Simulation summary

rev-vdW-DF2 gives O/Ta(110) (O at 1.6 at./nm², strongest binding site) a smallest of the three oxygen vibration frequencies in the rigid-lattice approximation of 324 1/cm, a second lowest of the three O normal-mode frequencies in a rigid host of 382 1/cm and a highest of the three vibrational frequencies of O (host atoms fixed) of 468 1/cm.
r²SCAN+rVV10 gives a t-HfO2 (110) slab in vacuum (P42/nmc, 6 cation layers) (Miller indices referred to a 3.6 × 3.6 × 5.2 Å cell, under -1.5% biaxial strain, clean surfaces) (remark: not checked against measurements; it may have no barrier to the lower form; only metastable) a cation sublattice layer spacing L1–L2 (L1 at the surface, both faces averaged) of 2.604 Å, a cation sublattice layer spacing L2–L3 (L1 at the surface, both faces averaged) of 2.566 Å and a cation sublattice layer spacing L3–L4 (L1 at the surface, both faces averaged) of 2.551 Å.
LAK on r²SCAN geometries predicts that an In atom (neighbours O at 2.10, 2.10, 2.12, 2.18 and 2.25 Å; H at 2.44 Å; nearest metal Ga at 3.25 Å; 2.44 Å from the defect) at interstitial H (charge 0; as H on metal; nearest metals Zn at 1.8 Å, In at 2.4 Å, Ga at 2.7 Å, In at 3.0 Å and Ga at 3.1 Å) in amorphous multicomponent oxide with In, Ga and Zn cations in a mole ratio of 10:1:1 (remark: a learned potential made the glass; this form is never the stable one in HSE06) has a s-orbital spin population in the atom's PAW sphere of -0.004 electrons, a p spin population ρp inside the atom's PAW sphere of -0.005 electrons and a d-projected spin population within the atomic PAW sphere of 0.002 electrons.
DFT (LDA) predicts that polar orthorhombic (Pca21) ZrO2 with Zn on 6.25% of the cation sites and compensating vacancies on 3.12% of the O sites (zero stress, one Zr30Zn2O62 SQS supercell, best unconstrained minimum-energy path found for switching 32 f.u.) (remark: not checked against measurements) has a polarization switching barrier of 4.3 meV per formula unit.
r²SCAN+rVV10 gives the reaction (O)2AlCl* + H2O → (O)2Al(OH)* + HCl (co-reactant's ligand exchange; following O-H* + AlCl3 → O-AlCl2* + HCl and then O-H* + O-AlCl2* → (O)2AlCl* + HCl; the grafted Al is bonded to two O and one OH of the surface) on (0001)-oriented α-Al2O3 with a hydroxylated surface, 15.3 bridge-bonded OH per nm² (1.37 nm² simulation cell) a new Al-O bond length in the product of 1.72 Å.
DFT (r2SCAN) gives F occupying the oxygen site in amorphous 3:2:1 In-Ga-Zn oxide (charge +1, as a fluoride ion, with F bonded to Ga at 1.97 Å, In at 2.20 Å, Zn at 2.30 Å, Zn at 2.40 Å) (remark: a learned potential made the glass) an ω_max of the defect (harmonic, host fixed) of 381 1/cm and a Bader charge of that F of -0.80 e.
r²SCAN+rVV10 predicts that an unsupported (100) nanosheet comprising 6 cationic layers of orthorhombic Pca21-Hf0.5Zr0.5O2 (polar axis c, Hf and Zr in alternate planes, 1×2 cell, bare, doped with 1 Si for Hf per 51 Å² cell, dopants in the second cation layer at the face with the lower vacuum level before doping) (remark: not checked against measurements; the doped film is only metastable; the k-mesh can miss a band edge) has an ionisation energy (face with the higher vacuum level before doping) of 7.59 eV, an ionisation energy (face with the lower vacuum level before doping) of 7.47 eV, an electron affinity (face with the higher vacuum level before doping) of 3.58 eV, an electron affinity (face with the lower vacuum level before doping) of 3.46 eV and a calculated band gap (counting any surface states) of 4.01 eV.
DFT (r2SCAN) predicts that the recoil ejection of Cl from the surface of initially bare Cu(111), then modified (added Cl: 1.5 per nm²) (kick along the outward normal to the Cl atom, which has 3 Cl-Cu bonds to the surface and is outermost, 0.66 nm² cell at 0 K) has a mean length of its Cl-Cu bonds to the surface (before the kick) of 2.37 Å, an initial Bader charge of the Cl recoil atom of -0.55 e and a mean Bader charge on the bonded Cu neighbors before the kick of 0.14 e.
HSE06 (partly with r²SCAN force constants) + T-matrix and Boltzmann transport predicts that a F-on-P substitution in zinc-blende GaP [F-43m, no. 216] (charge state +2, off-center F, free-carrier scattering neglected, defect concentration 1×10²⁰ cm⁻³) (remark: the same calculation in r2SCAN missed its lab check on dopants that give free carriers; the defect's scattering is probably a little low) has an average phonon-defect relaxation rate 1/τ at 0.5 THz, force-constant change only of 0.064 ns⁻¹, an average phonon-defect relaxation rate 1/τ at 1 THz, force-constant change only of 1.3 ns⁻¹, an average phonon-defect relaxation rate 1/τ at 1.5 THz, force-constant change only of 11 ns⁻¹, an average phonon-defect relaxation rate 1/τ at 2 THz, force-constant change only of 66 ns⁻¹ and an average phonon-defect relaxation rate 1/τ at 3 THz, force-constant change only of 76 ns⁻¹.
LDA on r²SCAN+rVV10 geometries predicts that a wurtzite GaN(0001) film sandwiched between N-terminated NbN(111) electrodes under short-circuit conditions (8 cation layers, mismatch taken up by straining the rock-salt NbN, abrupt interfaces, no domain walls) (remark: the same calculation in r2SCAN+rVV10 missed its lab check; includes any change in the interface's bonding) has an electron barrier with polarization pointing away from the electrode minus that with it pointing toward the electrode of 0.36 eV.
PBE0-D3(BJ) predicts that the gas-phase reaction Zn(C2H5)F → ZnHF + C2H4 (remark: the same calculation in ωB97M-V missed its lab check on main-group barriers) has an activation enthalpy of an individual reaction step at 298 K of 226.6 kJ/mol and a single-step activation entropy at 298 K and 1 bar of -10 J/(mol K).
transition-state theory with Eckart tunneling on ωB97M-V//ωB97X-D3(BJ) (ωB97X-V for some structures) gives the silyl-transfer reaction MoCl4 + SiH2Cl2 → Mo(SiHCl2)Cl3 + HCl in the gas phase (remark: not checked against measurements) a high-pressure-limit log₁₀(reaction efficiency per collision) at 100 °C of -25.3, a high-pressure-limit log₁₀(reaction efficiency per collision) at 200 °C of -21.0, a high-pressure-limit log₁₀(reaction efficiency per collision) at 300 °C of -18.1 and a high-pressure-limit log₁₀(reaction efficiency per collision) at 400 °C of -16.1.